Relaxed structures from a DFT study of these cases:
- a Si dangling bond (backed by two Si and one Ge) with B in place of the Si near the interface of SiO2 on Si0.5Ge0.5(001) strained to Si
- a Si dangling bond (backed by two Si and one Ge) near the interface of SiO2 on Si0.5Ge0.5(001) strained to Si

They can include metastable forms and reference structures, such as a clean host or a free molecule. Learned potentials proposed many of the starting structures, and made any amorphous part.

A periodic cell (BGe44H5O69Si88, charge -2), relaxed in r2SCAN:
207
Lattice="10.8886 0 0 0 10.8886 0 0.5626 0.159 30.5215" pbc="T T T"
O 2.88 8.152 0.127
O 8.354 2.712 0.263
Si 1.692 7.108 0.624
Si 3.991 9.276 0.64
Si 1.292 1.197 0.69
Si 4.369 4.164 0.668
Si 7.281 1.571 0.796
Si 8.946 8.927 0.79
Si 9.39 3.863 0.864
B 7.638 7.456 1.195
Ge 5.8 8.151 1.82
Si 2.801 5.423 1.9
Si 8.236 5.682 1.898
Ge 0.086 8.247 1.941
Si 2.818 10.854 1.989
Ge 0.112 2.67 2.133
Ge 5.712 2.826 2.066
Si 8.264 10.794 2.084
Ge 4.271 6.821 3.26
Ge 4.205 1.393 3.353
Si 1.545 4.08 3.398
Si 7.058 4.237 3.415
Ge 9.702 6.78 3.413
Si 1.473 9.542 3.402
Si 6.869 9.534 3.444
Ge 9.624 1.262 3.5
Si 2.894 8.191 4.702
Si 8.311 8.202 4.745
Si 2.892 2.77 4.782
Si 8.336 2.792 4.788
Ge 0.19 5.394 4.845
Ge 5.57 5.453 4.809
Ge 5.541 10.899 4.839
Ge 0.144 10.819 4.901
Ge 1.549 1.387 6.211
Ge 6.979 1.419 6.201
Si 4.206 4.1 6.217
Si 9.672 4.065 6.234
Ge 1.598 6.824 6.185
Ge 6.993 6.845 6.203
Si 4.155 9.528 6.197
Si 9.603 9.49 6.241
Ge 0.158 2.751 7.648
Ge 5.601 2.785 7.628
Si 2.878 5.438 7.622
Si 8.305 5.412 7.589
Ge 0.162 8.183 7.601
Ge 5.579 8.228 7.608
Si 2.842 10.859 7.611
Si 8.292 10.885 7.609
Ge 4.192 1.369 8.991
Ge 9.637 1.354 9.049
Si 1.554 4.092 9.032
Si 6.999 4.1 9.037
Ge 4.213 6.819 9.044
Ge 9.658 6.778 8.997
Si 1.518 9.529 9.027
Si 6.958 9.562 9.024
Si 2.897 2.758 10.424
Ge 11.04 5.394 10.434
Si 2.862 8.217 10.434
Si 8.311 8.184 10.366
Ge 5.561 10.898 10.428
Si 8.312 2.763 10.456
Ge 5.621 5.427 10.453
Ge 11.03 10.842 10.46
Ge 1.572 1.363 11.832
Si 4.232 4.082 11.849
Ge 1.548 6.787 11.832
Ge 7.024 6.826 11.85
Si 9.604 9.485 11.806
Si 4.175 9.581 11.838
Ge 6.924 1.408 11.862
Si 9.669 4.077 11.866
Ge 11.081 2.739 13.242
Si 2.917 5.418 13.238
Ge 10.967 8.127 13.202
Ge 5.595 8.256 13.182
Si 8.23 10.809 13.165
Si 8.348 5.425 13.273
Si 2.871 10.895 13.307
Ge 5.567 2.804 13.36
Ge 9.618 1.256 14.491
Si 1.467 9.454 14.549
Si 1.603 4.081 14.641
Ge 4.272 6.861 14.611
Si 7.029 4.157 14.731
Si 6.922 9.544 14.663
Ge 4.174 1.405 14.815
Ge 9.648 6.784 14.753
Si 10.936 10.721 15.854
Si 8.38 2.665 15.954
Si 2.808 8.177 15.963
Ge 11.141 5.391 16.081
Ge 5.821 5.717 16.11
Si 8.265 8.235 16.077
Si 3.025 3.002 16.213
Ge 5.626 10.896 16.169
O 1.076 0.87 16.605
Si 10.084 3.615 17.234
Si 4.238 4.61 17.347
Si 7.326 1.171 17.412
Si 1.837 6.585 17.39
Si 3.991 9.607 17.356
Si 9.437 9.752 17.357
Si 0.804 2.008 17.722
O 2.299 2.659 17.709
Ge 6.947 7.182 17.779
O 3.078 5.644 17.918
O 8.422 10.935 17.921
H 3.082 10.554 18.062
O 5.024 3.979 18.634
H 9.659 4.009 18.591
O 6.821 2.011 18.727
O 1.115 7.203 18.721
O 10.002 8.965 18.694
Si 5.349 8.56 18.89
O 11.229 1.235 19.072
Si 6.332 3.408 19.381
O 7.558 4.478 19.435
Si 10.644 7.676 19.446
O 9.6 6.422 19.495
Si 8.014 6.035 19.668
O 5.954 9.852 19.742
O 4.761 7.545 20.056
Si 10.929 1.259 20.652
O 5.858 3.117 20.887
O 11.054 8.153 20.941
O 9.337 1.207 21.017
O 0.675 2.624 21.209
Si 5.644 10.429 21.227
O 4.641 0.805 21.27
O 7.748 6.315 21.266
O 0.696 10.794 21.279
O 3.264 2.999 21.515
Si 4.719 2.358 21.735
Si 4.571 7.693 21.66
O 1.596 4.994 21.934
Si 10.92 9.448 21.9
O 7.032 10.938 21.856
O 3.046 7.296 22.022
Si 8.592 0.276 22.13
Si 1.795 3.374 22.091
O 4.938 9.226 22.065
O 9.334 9.723 22.123
O 5.53 6.703 22.493
Si 7.017 6.115 22.705
Si 2.338 6.102 22.855
O 6.957 4.558 23.17
O 5.205 2.519 23.272
O 0.742 9.171 23.314
O 8.751 0.964 23.575
O 1.555 2.846 23.594
O 3.483 5.275 23.642
O 7.72 6.956 23.896
O 1.348 6.72 23.962
Si 6.183 3.492 24.129
H 1.968 3.282 24.349
Si 0.652 8.077 24.501
O 10.016 7.724 24.814
Si 8.099 1.209 25.032
O 7.199 2.555 24.958
O 5.297 4.324 25.196
Si 3.898 5.122 25.192
Si 8.572 7.202 25.256
O 7.198 10.796 25.43
O 2.684 4.235 25.815
O 1.357 8.651 25.812
O 4.055 6.572 25.868
O 9.324 1.462 26.049
O 8.692 5.795 26.06
O 7.935 8.362 26.196
O 5.421 8.85 26.246
Si 6.875 9.565 26.456
H 2.773 10.624 26.492
O 0.756 2.674 26.764
Si 4.543 7.673 26.964
Si 2.102 9.433 27.026
Si 10.139 2.218 27.228
Si 2.044 3.571 27.159
O 9.338 3.605 27.545
Si 8.993 5.202 27.552
O 3.231 8.389 27.588
O 3.201 2.654 27.794
O 6.932 10.209 27.937
O 5.382 4.188 27.955
O 1.681 4.779 28.147
O 10.262 6.04 28.136
O 5.436 6.865 28.05
O 1.023 9.89 28.136
O 5.418 1.487 28.271
O 10.292 1.118 28.41
O 7.662 5.45 28.428
Si 4.621 2.866 28.542
Si 6.067 5.495 28.666
Si 6.177 0.259 29.032
Si 0.611 5.556 29.086
Si 10.919 10.683 29.165
O 9.814 9.648 29.733
O 1.433 6.742 29.797
O 5.1 10.23 29.814
O 7.257 0.958 29.989
H 2.429 2.148 30.121
O 4.397 3.183 30.11
O 10.874 4.496 30.108
O 5.75 5.418 30.248
O 0.851 0.293 30.456

A periodic cell (BGe44H5O69Si88, charge -1, net moment 1 μB), relaxed in r2SCAN:
207
Lattice="10.8886 0 0 0 10.8886 0 0.5626 0.159 30.5215" pbc="T T T"
O 2.889 8.149 0.143
O 8.36 2.705 0.274
Si 1.697 7.099 0.611
Si 4.001 9.28 0.631
Si 1.288 1.191 0.679
Si 4.38 4.161 0.654
Si 7.287 1.555 0.786
Si 9.401 3.861 0.847
Si 8.967 8.932 0.773
B 7.627 7.436 1.135
Ge 5.796 8.146 1.818
Si 2.807 5.416 1.895
Si 8.251 5.669 1.906
Ge 0.099 8.237 1.942
Si 2.823 10.853 1.986
Ge 0.111 2.668 2.13
Ge 5.719 2.816 2.058
Si 8.276 10.79 2.092
Ge 4.213 1.389 3.347
Ge 4.272 6.81 3.256
Si 1.543 4.082 3.393
Si 7.055 4.228 3.415
Ge 9.717 6.777 3.42
Si 1.48 9.543 3.403
Ge 9.632 1.264 3.504
Si 6.87 9.537 3.456
Si 2.9 8.184 4.703
Si 2.896 2.766 4.781
Si 8.336 2.788 4.794
Ge 0.185 5.394 4.846
Ge 5.569 5.447 4.806
Si 8.318 8.199 4.766
Ge 5.537 10.896 4.846
Ge 0.15 10.819 4.901
Ge 1.551 1.385 6.211
Ge 6.977 1.414 6.201
Si 4.208 4.098 6.217
Si 9.67 4.066 6.238
Ge 1.594 6.823 6.186
Ge 6.986 6.835 6.203
Si 4.156 9.522 6.201
Si 9.614 9.494 6.247
Ge 5.602 2.783 7.631
Si 2.882 5.433 7.627
Si 8.307 5.414 7.6
Ge 0.165 8.18 7.61
Ge 5.583 8.223 7.612
Si 2.843 10.86 7.615
Si 8.295 10.883 7.615
Ge 0.163 2.748 7.652
Ge 4.192 1.371 8.994
Si 1.553 4.092 9.036
Si 6.993 4.104 9.044
Ge 4.214 6.82 9.046
Ge 9.661 6.778 9.006
Si 1.514 9.535 9.034
Si 6.955 9.564 9.03
Ge 9.637 1.356 9.052
Si 2.896 2.757 10.429
Ge 11.039 5.395 10.438
Si 2.861 8.218 10.44
Si 8.309 8.183 10.373
Ge 5.558 10.903 10.433
Si 8.311 2.764 10.46
Ge 5.611 5.428 10.459
Ge 11.027 10.849 10.465
Ge 1.567 1.369 11.839
Ge 1.543 6.791 11.836
Si 9.599 9.49 11.808
Si 4.175 9.585 11.845
Ge 6.918 1.412 11.866
Si 4.226 4.084 11.856
Si 9.668 4.08 11.872
Ge 7.015 6.829 11.854
Si 2.913 5.423 13.247
Ge 10.962 8.128 13.204
Ge 5.59 8.257 13.19
Si 8.223 10.814 13.169
Ge 11.074 2.739 13.253
Si 8.345 5.429 13.277
Si 2.867 10.9 13.313
Ge 5.563 2.806 13.365
Ge 9.61 1.26 14.497
Si 1.594 4.087 14.647
Ge 4.269 6.865 14.618
Si 1.46 9.457 14.551
Si 7.022 4.16 14.735
Si 6.915 9.549 14.668
Ge 4.173 1.407 14.819
Ge 9.643 6.79 14.756
Si 10.933 10.729 15.86
Si 8.374 2.669 15.96
Si 2.803 8.179 15.967
Ge 11.13 5.395 16.089
Ge 5.814 5.72 16.117
Si 8.261 8.241 16.082
Si 3.019 3.004 16.216
Ge 5.617 10.897 16.176
O 1.076 0.883 16.594
Si 10.079 3.617 17.243
Si 7.317 1.175 17.419
Si 4.231 4.61 17.354
Si 1.829 6.59 17.395
Si 3.981 9.61 17.363
Si 9.435 9.758 17.365
Si 0.802 2.01 17.726
O 2.296 2.663 17.711
Ge 6.943 7.188 17.782
O 3.069 5.644 17.913
O 8.414 10.938 17.916
H 3.067 10.562 18.056
O 5.017 3.979 18.638
H 9.652 4.011 18.598
O 6.813 2.015 18.73
O 1.111 7.211 18.722
O 9.999 8.968 18.695
Si 5.342 8.565 18.897
O 11.223 1.223 19.064
Si 6.327 3.412 19.387
O 7.552 4.483 19.425
O 9.597 6.425 19.489
Si 10.64 7.679 19.452
Si 8.013 6.036 19.669
O 5.949 9.858 19.739
O 4.761 7.544 20.057
Si 10.93 1.256 20.649
O 5.857 3.122 20.892
O 11.05 8.155 20.945
O 9.338 1.206 21.013
O 0.679 2.627 21.188
Si 5.644 10.432 21.229
O 4.643 0.809 21.273
O 7.744 6.318 21.262
O 0.699 10.794 21.276
O 3.265 3.001 21.516
Si 4.718 2.36 21.741
Si 4.57 7.694 21.664
O 1.596 4.996 21.924
Si 10.923 9.451 21.905
O 7.036 10.937 21.853
O 3.044 7.298 22.02
Si 8.594 0.279 22.13
Si 1.791 3.375 22.082
O 4.94 9.226 22.064
O 9.338 9.728 22.131
O 5.529 6.703 22.495
Si 7.017 6.115 22.704
Si 2.336 6.101 22.849
O 6.962 4.558 23.168
O 5.205 2.522 23.277
O 0.75 9.172 23.316
O 8.75 0.974 23.572
O 1.539 2.846 23.583
O 3.482 5.274 23.637
O 7.724 6.957 23.891
O 1.346 6.716 23.959
Si 6.186 3.495 24.129
H 1.965 3.273 24.336
Si 0.656 8.075 24.498
O 10.021 7.727 24.817
Si 8.097 1.212 25.029
O 7.199 2.559 24.965
O 5.303 4.333 25.195
Si 3.899 5.123 25.184
Si 8.575 7.202 25.25
O 7.197 10.796 25.426
O 2.691 4.226 25.808
O 1.363 8.643 25.813
O 4.047 6.57 25.87
O 9.321 1.457 26.052
O 8.695 5.795 26.057
O 7.935 8.358 26.193
O 5.421 8.848 26.239
Si 6.875 9.562 26.443
H 2.772 10.627 26.49
O 0.759 2.668 26.761
Si 4.543 7.673 26.958
Si 2.107 9.431 27.019
Si 2.049 3.565 27.147
Si 10.142 2.217 27.221
O 9.345 3.606 27.548
Si 8.995 5.201 27.544
O 3.237 8.393 27.593
O 3.203 2.649 27.795
O 6.934 10.201 27.93
O 5.385 4.188 27.954
O 5.438 6.868 28.048
O 1.688 4.775 28.137
O 10.261 6.041 28.14
O 1.027 9.886 28.135
O 5.429 1.49 28.271
O 10.296 1.121 28.413
O 7.668 5.45 28.43
Si 4.624 2.866 28.534
Si 6.071 5.497 28.656
Si 6.183 0.255 29.017
Si 0.619 5.552 29.069
Si 10.924 10.684 29.152
O 9.814 9.648 29.725
O 1.437 6.74 29.79
O 5.104 10.233 29.809
O 7.269 0.937 29.987
H 2.424 2.142 30.109
O 4.399 3.179 30.107
O 10.89 4.493 30.104
O 5.758 5.419 30.244
O 0.847 0.279 30.46

A periodic cell (BGe44H5O69Si88, charge +1, net moment 1 μB), relaxed in r2SCAN:
207
Lattice="10.8886 0 0 0 10.8886 0 0.5626 0.159 30.5215" pbc="T T T"
O 2.932 8.133 0.159
O 8.38 2.704 0.283
Si 1.297 1.153 0.639
Si 4.402 4.146 0.618
Si 1.732 7.075 0.579
Si 4.028 9.282 0.613
Si 7.314 1.536 0.758
Si 9.449 3.839 0.826
Si 9.039 8.955 0.764
B 7.641 7.407 1.204
Si 2.832 5.396 1.882
Si 8.258 5.603 1.929
Ge 5.792 8.125 1.852
Ge 0.142 8.219 1.934
Ge 5.725 2.784 2.034
Si 2.839 10.839 1.974
Ge 0.144 2.64 2.113
Si 8.308 10.785 2.104
Ge 4.216 1.379 3.33
Ge 4.271 6.777 3.263
Si 1.548 4.075 3.37
Si 7.036 4.183 3.416
Ge 9.714 6.812 3.418
Si 1.502 9.534 3.395
Ge 9.661 1.263 3.503
Si 6.904 9.541 3.473
Si 2.906 8.164 4.713
Si 2.896 2.758 4.779
Si 8.337 2.765 4.804
Ge 0.17 5.374 4.831
Ge 5.576 5.429 4.817
Si 8.325 8.203 4.811
Ge 5.525 10.882 4.846
Ge 0.167 10.805 4.905
Ge 1.562 1.372 6.208
Ge 6.98 1.385 6.198
Si 4.212 4.079 6.213
Si 9.666 4.051 6.235
Ge 1.582 6.806 6.174
Ge 6.988 6.814 6.212
Si 4.162 9.501 6.203
Si 9.638 9.495 6.264
Ge 5.605 2.761 7.637
Si 2.879 5.415 7.629
Si 8.317 5.4 7.617
Ge 0.176 8.162 7.629
Ge 5.586 8.205 7.628
Si 2.855 10.847 7.626
Si 8.302 10.872 7.634
Ge 0.169 2.733 7.656
Ge 4.199 1.355 9.001
Si 1.558 4.076 9.038
Si 6.996 4.086 9.046
Ge 4.211 6.804 9.047
Ge 9.668 6.764 9.016
Si 1.526 9.521 9.039
Si 6.96 9.547 9.036
Ge 9.643 1.349 9.058
Si 2.901 2.741 10.444
Si 8.313 8.166 10.389
Ge 5.567 10.889 10.449
Si 8.314 2.752 10.478
Ge 5.613 5.412 10.468
Ge 11.049 5.381 10.454
Si 2.867 8.203 10.458
Ge 11.036 10.839 10.475
Ge 1.573 1.353 11.848
Ge 1.553 6.775 11.848
Si 9.607 9.476 11.813
Ge 6.924 1.4 11.876
Si 4.233 4.068 11.864
Si 9.675 4.066 11.88
Ge 7.018 6.812 11.861
Si 4.184 9.569 11.854
Ge 10.969 8.113 13.217
Ge 5.598 8.241 13.208
Si 8.232 10.8 13.179
Ge 11.08 2.723 13.27
Si 2.924 5.409 13.264
Si 8.353 5.415 13.292
Si 2.877 10.886 13.328
Ge 5.571 2.792 13.382
Ge 9.613 1.245 14.507
Ge 4.279 6.847 14.633
Si 1.471 9.441 14.559
Si 1.603 4.071 14.658
Si 7.031 4.148 14.749
Si 6.928 9.535 14.678
Ge 4.182 1.392 14.829
Ge 9.652 6.776 14.768
Si 10.945 10.717 15.87
Si 8.386 2.656 15.976
Si 2.813 8.166 15.979
Ge 11.141 5.38 16.102
Ge 5.828 5.71 16.133
Si 8.276 8.231 16.094
Si 3.031 2.99 16.232
Ge 5.629 10.882 16.186
O 1.088 0.89 16.57
Si 10.092 3.603 17.258
Si 7.327 1.162 17.434
Si 4.245 4.596 17.37
Si 1.84 6.578 17.409
Si 3.991 9.598 17.371
Si 9.453 9.747 17.383
Si 0.814 1.991 17.732
O 2.308 2.646 17.718
Ge 6.961 7.176 17.792
O 3.08 5.631 17.915
O 8.425 10.925 17.917
H 3.072 10.556 18.048
O 5.032 3.965 18.643
H 9.663 4.003 18.608
O 6.82 2.001 18.736
O 1.123 7.202 18.728
O 10.012 8.954 18.704
Si 5.358 8.556 18.907
O 11.228 1.181 19.048
Si 6.341 3.399 19.401
O 7.568 4.469 19.416
O 9.611 6.411 19.486
Si 10.653 7.666 19.468
Si 8.032 6.016 19.676
O 5.963 9.853 19.734
O 4.78 7.528 20.054
Si 10.944 1.236 20.641
O 5.874 3.116 20.903
O 9.354 1.19 21.004
O 11.061 8.141 20.956
O 0.698 2.616 21.146
Si 5.658 10.424 21.23
O 4.659 0.801 21.267
O 7.755 6.3 21.261
O 0.717 10.78 21.276
O 3.279 2.993 21.51
Si 4.728 2.349 21.744
Si 4.583 7.683 21.663
O 1.606 4.985 21.906
Si 10.94 9.442 21.913
O 7.051 10.923 21.852
O 3.055 7.287 22.008
Si 8.61 0.269 22.127
Si 1.798 3.364 22.058
O 4.951 9.216 22.057
O 9.356 9.72 22.142
O 5.542 6.695 22.496
Si 7.026 6.099 22.704
Si 2.348 6.087 22.831
O 6.97 4.546 23.174
O 5.212 2.507 23.282
O 0.769 9.161 23.323
O 8.762 0.975 23.566
O 1.527 2.832 23.556
O 3.498 5.262 23.619
O 7.742 6.942 23.886
O 1.367 6.697 23.953
Si 6.194 3.481 24.13
H 1.963 3.254 24.305
Si 0.677 8.053 24.492
O 10.044 7.703 24.825
Si 8.105 1.204 25.017
O 7.204 2.548 24.976
O 5.309 4.319 25.2
Si 3.908 5.111 25.164
Si 8.595 7.184 25.238
O 7.214 10.782 25.419
O 2.695 4.217 25.79
O 1.383 8.614 25.817
O 4.053 6.552 25.872
O 9.324 1.445 26.056
O 8.706 5.775 26.055
O 7.953 8.335 26.191
O 5.437 8.833 26.231
Si 6.895 9.54 26.418
H 2.778 10.618 26.493
O 0.775 2.645 26.765
Si 4.558 7.657 26.943
Si 2.127 9.409 27.008
Si 2.069 3.545 27.121
Si 10.153 2.204 27.209
Si 9.016 5.189 27.533
O 9.37 3.595 27.568
O 3.263 8.385 27.6
O 3.23 2.633 27.772
O 6.96 10.172 27.919
O 5.429 4.168 27.953
O 5.455 6.855 28.046
O 1.718 4.745 28.136
O 10.283 6.032 28.138
O 1.048 9.855 28.143
O 5.457 1.477 28.279
O 10.307 1.106 28.414
O 7.703 5.455 28.449
Si 4.646 2.854 28.509
Si 6.101 5.489 28.636
Si 6.223 0.238 28.99
Si 0.653 5.543 29.038
Si 10.935 10.664 29.124
O 9.815 9.622 29.713
O 1.47 6.735 29.768
O 5.155 10.221 29.816
O 7.319 0.907 29.969
H 2.429 2.085 30.055
O 4.399 3.173 30.088
O 10.93 4.51 30.114
O 5.79 5.412 30.237
O 0.827 0.239 30.471

A periodic cell (BGe44H5O69Si88, charge +2), relaxed in r2SCAN:
207
Lattice="10.8886 0 0 0 10.8886 0 0.5626 0.159 30.5215" pbc="T T T"
O 2.925 8.14 0.16
O 8.375 2.71 0.283
Si 1.291 1.152 0.621
Si 4.399 4.152 0.598
Si 1.727 7.08 0.563
Si 4.024 9.29 0.598
Si 7.312 1.538 0.744
Si 9.031 8.959 0.747
Si 9.447 3.846 0.815
B 7.633 7.41 1.196
Ge 5.784 8.126 1.841
Si 2.832 5.401 1.879
Si 8.254 5.607 1.927
Ge 0.134 8.221 1.93
Ge 5.717 2.785 2.024
Si 2.836 10.845 1.964
Ge 0.145 2.643 2.1
Si 8.312 10.791 2.102
Ge 4.217 1.377 3.32
Ge 4.271 6.778 3.254
Si 1.55 4.072 3.358
Si 7.03 4.181 3.403
Ge 9.717 6.809 3.414
Si 1.502 9.534 3.379
Ge 9.666 1.268 3.491
Si 6.909 9.536 3.458
Si 2.905 8.164 4.713
Si 2.896 2.754 4.776
Si 8.335 2.765 4.803
Ge 0.175 5.371 4.827
Ge 5.577 5.431 4.814
Si 8.326 8.199 4.811
Ge 5.528 10.879 4.839
Ge 0.169 10.803 4.9
Ge 1.562 1.367 6.201
Ge 6.979 1.38 6.19
Si 4.213 4.079 6.202
Si 9.668 4.052 6.226
Ge 1.582 6.802 6.169
Ge 6.988 6.811 6.208
Si 4.165 9.501 6.195
Si 9.639 9.495 6.257
Ge 5.604 2.759 7.637
Si 2.883 5.415 7.633
Si 8.32 5.399 7.62
Ge 0.177 8.159 7.631
Ge 5.584 8.203 7.63
Si 2.859 10.845 7.63
Si 8.303 10.872 7.638
Ge 0.168 2.73 7.657
Ge 4.201 1.356 9
Si 1.559 4.072 9.032
Si 6.997 4.083 9.04
Ge 4.213 6.803 9.047
Ge 9.669 6.764 9.016
Si 1.529 9.518 9.035
Si 6.961 9.544 9.032
Ge 9.645 1.349 9.057
Si 8.312 8.164 10.397
Si 2.901 2.74 10.454
Si 8.314 2.75 10.486
Ge 5.617 5.411 10.475
Ge 11.053 5.38 10.459
Si 2.867 8.2 10.468
Ge 11.039 10.837 10.48
Ge 5.57 10.888 10.455
Si 9.61 9.475 11.814
Ge 1.574 1.35 11.85
Ge 6.923 1.4 11.88
Si 4.236 4.068 11.865
Si 9.677 4.066 11.88
Ge 1.554 6.771 11.853
Ge 7.019 6.809 11.866
Si 4.185 9.569 11.855
Ge 10.969 8.11 13.228
Ge 5.597 8.239 13.221
Si 8.234 10.798 13.187
Ge 11.08 2.72 13.283
Si 2.928 5.407 13.277
Si 8.357 5.414 13.305
Si 2.88 10.886 13.34
Ge 5.572 2.791 13.394
Ge 9.61 1.245 14.513
Ge 4.278 6.846 14.643
Si 1.474 9.439 14.564
Si 1.605 4.068 14.664
Si 6.931 9.535 14.684
Ge 4.182 1.392 14.836
Si 7.032 4.149 14.758
Ge 9.654 6.774 14.778
Si 10.947 10.718 15.879
Si 8.389 2.656 15.989
Si 2.813 8.166 15.991
Ge 11.145 5.377 16.116
Ge 5.832 5.713 16.146
Si 8.277 8.231 16.108
Si 3.034 2.99 16.248
Ge 5.631 10.882 16.196
O 1.088 0.902 16.561
Si 10.094 3.604 17.272
Si 7.328 1.162 17.448
Si 4.249 4.597 17.385
Si 1.841 6.579 17.426
Si 3.993 9.601 17.378
Si 9.457 9.747 17.399
Si 0.815 1.985 17.743
O 2.309 2.643 17.727
Ge 6.965 7.175 17.804
O 3.083 5.633 17.922
O 8.427 10.924 17.921
H 3.073 10.562 18.049
H 9.666 4.006 18.621
O 6.82 2.001 18.743
O 5.037 3.963 18.651
O 1.124 7.205 18.738
O 10.016 8.952 18.713
Si 5.358 8.558 18.918
O 11.225 1.161 19.044
Si 6.344 3.399 19.415
O 7.572 4.467 19.415
O 9.613 6.411 19.49
Si 10.655 7.666 19.484
Si 8.038 6.011 19.689
O 5.962 9.857 19.733
O 4.775 7.529 20.053
Si 10.948 1.23 20.643
O 5.879 3.116 20.914
O 9.358 1.187 21.003
O 11.062 8.142 20.969
O 0.707 2.616 21.123
Si 5.66 10.425 21.235
O 4.662 0.802 21.268
O 7.755 6.297 21.267
O 0.725 10.779 21.279
O 3.283 2.993 21.506
Si 4.578 7.683 21.666
Si 4.728 2.348 21.751
O 7.057 10.919 21.849
O 1.608 4.986 21.892
Si 10.947 9.446 21.927
Si 1.799 3.364 22.047
O 3.049 7.29 22.007
Si 8.613 0.271 22.131
O 4.954 9.214 22.056
O 9.364 9.725 22.156
O 5.537 6.688 22.49
Si 7.019 6.097 22.709
Si 2.343 6.086 22.825
O 6.966 4.544 23.178
O 5.21 2.504 23.289
O 0.777 9.163 23.335
O 1.516 2.83 23.542
O 8.758 0.99 23.565
O 3.494 5.262 23.614
O 1.358 6.689 23.947
O 7.73 6.946 23.889
Si 6.19 3.481 24.137
H 1.945 3.252 24.294
Si 0.674 8.044 24.493
O 10.039 7.7 24.817
Si 8.102 1.209 25.017
O 7.2 2.551 24.987
O 5.303 4.322 25.203
Si 3.903 5.114 25.158
Si 8.591 7.184 25.235
O 7.213 10.783 25.413
O 2.687 4.223 25.785
O 1.376 8.589 25.828
O 4.048 6.554 25.87
O 9.32 1.442 26.06
O 8.699 5.774 26.052
O 7.954 8.334 26.192
O 5.436 8.835 26.223
Si 6.896 9.539 26.408
H 2.767 10.612 26.47
O 0.774 2.644 26.763
Si 4.557 7.662 26.936
Si 2.127 9.404 26.999
Si 2.068 3.544 27.113
Si 10.152 2.205 27.205
Si 9.014 5.189 27.526
O 9.37 3.596 27.571
O 3.268 8.392 27.602
O 3.233 2.633 27.761
O 6.96 10.171 27.913
O 5.431 4.174 27.951
O 5.458 6.862 28.042
O 1.722 4.738 28.141
O 10.284 6.034 28.129
O 1.053 9.858 28.142
O 5.465 1.487 28.278
O 10.307 1.111 28.419
Si 4.646 2.859 28.496
O 7.708 5.458 28.453
Si 6.104 5.497 28.626
Si 6.224 0.24 28.976
Si 0.652 5.544 29.024
Si 10.936 10.665 29.113
O 9.813 9.619 29.703
O 1.469 6.739 29.758
O 5.153 10.228 29.808
O 7.322 0.897 29.968
H 2.422 2.079 30.033
O 4.39 3.178 30.079
O 10.929 4.524 30.115
O 5.79 5.42 30.233
O 0.819 0.231 30.475
